[hybrid DFT (HSE06)] CO5Tl2 (Fmm2, no. 42): calculated band gap = 0.51 eV
[DFT (r2SCAN)] BaO5Yb4 (R-3m, no. 166): largest atomic moment = 0.24 μB, magnetisation = 0.05 T, size of the spin polarisation at Fermi level = 89 %, lead of parallel spins over the best other order = 2 meV per magnetic atom
[DFT (PBEsol)] GeHf3N (Cmcm, no. 63): formation energy = -1.22 eV per atom
[DFT (r2SCAN)] Mg(OH)2·H2O (Cc, no. 9): formation energy = -1.53 eV per atom
[DFT (PBEsol)] spinel Cu2GeO4 (I41/amd): volume = 10.9 Å³ per atom
[r2SCAN+U] MnVO3(AsO4) (P1): largest atomic moment = 2.54 μB, magnetisation = 0.00 T, lead of parallel spins over the best other order = -4 meV per magnetic atom
[DFT (r2SCAN)] Pt2V (Cmcm, no. 63): net magnetic moment = 0.00 μB per atom
[r2SCAN+rVV10] ZrPtGe (Pnma): density = 11.71 g/cm³, energy above competing phases = 28 meV/atom, cohesive energy = 6.47 eV/atom, states at Fermi level = 0.067 per eV per atom
[DFT (PBE)] inverse spinel diiron nickel tetraoxide (Imma, no. 74): density = 5.38 g/cm³, energy above competing phases = 1 meV/atom, cohesive energy = 5.02 eV/atom, states at Fermi level = 0.08 per eV per atom [experimental value: NiFe2O4 (spinel, Fd-3m): density = 5.38 g/cm³ (X-ray density)]
[r2SCAN+U] CoCuF6K (P4/nmm, no. 129): volume = 13.7 Å³ per atom
[r2SCAN+rVV10] RbCdAuSe2 (Cmme): net magnetic moment = 0.00 μB per atom
[DFT (r2SCAN)] AlLiTe4Zn2 (I-42m, no. 121): net magnetic moment = 0.00 μB per atom